{"formula": "Fm-3m LaMg3(111) on P63/mmc BN(0001)", "xc": "r2SCAN+rVV10 with HSE06 band edges", "remark": "this method failed a lab check: a barrier's change between two metals on one substrate", "electron barrier [eV]": 0.813, "hole barrier [eV]": 4.70}
{"formula": "CoSi2 on CdS(000-1)", "xc": "r2SCAN with HSE06 band edges", "remark": "this method failed a lab check: a barrier's change between two contacts on one III–V crystal; this method failed a lab check: a barrier's change between two nitrides or other such compounds on Si or Ge", "electron barrier [eV]": 0.543, "hole barrier [eV]": 1.62}
{"formula": "film of WC-type MoP (10-11) on orthorhombic AlGaN2 (010) [wurtzite (10-10)], lattice match 2", "xc": "r2SCAN+rVV10 with HSE06 band edges", "remark": "this method failed a lab check: a barrier's change between two metals on one substrate", "electron barrier [eV]": 2.06, "hole barrier [eV]": 2.32}
{"formula": "film of orthorhombic Cu2GeTe3 (010) on zinc-blende AlSb (100), lattice match 2", "xc": "r2SCAN+rVV10 with HSE06 band edges", "remark": "this method failed a lab check: a barrier's change between two metals on one substrate", "electron barrier [eV]": 1.38, "hole barrier [eV]": 0.179}
{"formula": "P42/mnm IrO2(100) on P42/mnm MgTa2O6(100)", "xc": "r2SCAN+rVV10 with HSE06 band edges", "remark": "this method failed a lab check: a barrier's change between two metals on one substrate", "electron barrier [eV]": 1.86, "hole barrier [eV]": 2.58}
{"formula": "film of cubic LaPd3 (110) on cubic CuI (110)", "xc": "r2SCAN+rVV10 with HSE06 band edges", "remark": "this method failed a lab check: a barrier's change between two metals on one substrate", "electron barrier [eV]": 1.76, "hole barrier [eV]": 0.799}
{"formula": "P63/mmc Nb2GaC(0001) on Pmc21 AlGaN2(100) [wurtzite (11-20)]", "xc": "r2SCAN+rVV10 with HSE06 band edges", "remark": "this method failed a lab check: a barrier's change between two metals on one substrate", "electron barrier [eV]": 1.56, "hole barrier [eV]": 2.83}
{"formula": "P6/mmm ZrB2(0001) on P63mc GaN(0001)A", "xc": "r2SCAN+rVV10 with HSE06 band edges", "remark": "this method failed a lab check: a barrier's change between two metals on one substrate", "electron barrier [eV]": 1.44, "hole barrier [eV]": 1.76}